Calculated properties

crystal & space group & system & theory & remark & result \\
\hline
Al2 O6 Sc1 Y1 & P$\bar{3}$m1, No. 164 & biaxially strained by -2% in the (0001) plane & DFT-PBE & - & electron effective mass 0.43 m_e \\
B5 N8 Sb3 & P3m1, No. 156 & using the Al$_3$B$_5$N$_8$ cell parameters & PBE+D3(BJ) & - & average nearest-neighbour interatomic distance 1.727 Å; mean first-shell distance at the Sb site 2.123 Å \\
WSnS4 & P-6m2 & -2.4% biaxial strain in the (0001) plane & optB88-vdW & - & calculated band-gap energy 0.0 eV \\
Ba1 O6 Ru2 Sr1 & Imm2, No. 44 & under 20 GPa & DFT-PBEsol & - & net magnetization 0.2 μB/atom \\
Al1 In1 N4 Sc2 & P4/mmm, No. 123 & - & DFT-PBEsol & - & bulk modulus B$_0$ 201 GPa \\
Pd3Si2 & P-6m2 & - & PET-OMat-S (machine-learned potential) & - & lowest zone-center optical phonon frequency (negative if imaginary) -100.6 cm-1 \\
ZrWTe8 & P422 & +3.6% biaxial strain in the (001) plane & optB86b-vdW & - & calculated band-gap energy 0.0 eV \\
Mg2STe & P4/mmm & - & DFT-PBEsol & - & electron effective mass 0.26 m_e \\
Cu1 Mg1 O2 & Pmn2$_1$, No. 31 & - & DFT-r2SCAN & doubtful: it includes the strain energy of another functional's geometry & formation energy per atom -1.7 eV atom⁻¹ \\
Hf1 O8 Ti2 Zr1 & P$\bar{4}$m2, No. 115 & biaxially strained by -0.8% in the (110) plane & DFT-PBEsol & without LO-TO splitting & highest optical phonon frequency at Γ 684 cm-1 \\
C1 N2 Nb1 W2 & P$\bar{6}$m2, No. 187 & biaxially strained by -1.6% in the (0001) plane & PET-OMAD-S (machine-learned potential) & - & V/N 10 A^3/atom \\
MoSe$_2$ (molybdenum diselenide) & - & 2D form, in-plane uniaxial ε = +2.4%, ⊥ shortest lattice translation & DFT-PBEsol & - & ionisation energy 5.4 eV \\
Cu1 Mg2 O4 Zn1 & P4/mmm, No. 123 & - & MACE-MPA-0 (machine-learned potential) & - & G$_{VRH}$ 78.34 GPa; VRH Young's modulus 203.0 GPa; stiffness matrix element C11 235.7 GPa; stiffness matrix element C12 128.2 GPa; stiffness matrix element C13 125.6 GPa; stiffness matrix element C33 262.4 GPa \\
Al4 As1 P3 & P$\bar{4}$m2, No. 115 & biaxially strained by +0.75% in the (001) plane & DFT-PBE & - & lattice constant a 3.964 Å; cell length c 11.03 Å; mass density 2.643 g/cm3; average nearest-neighbour interatomic distance 2.407 Å; distance from arsenic to the closest atom in its first coordination shell 2.460 Å; maximum distance from As to its first-shell neighbors 2.460 Å \\
In4S5Se & C2 & - & SevenNet-0+D3(BJ) (machine-learned potential) & - & V/N 23 A^3/atom \\
Bi1 Sb3 Se1 Te5 & Cm, No. 8 & -3% (001) biaxial strain, out-of-plane dimension fixed & PBEsol+D3 & doubtful: the gap is so narrow that the bands may be crossed or inverted & calculated E$_g$ (direct) 0.164 eV \\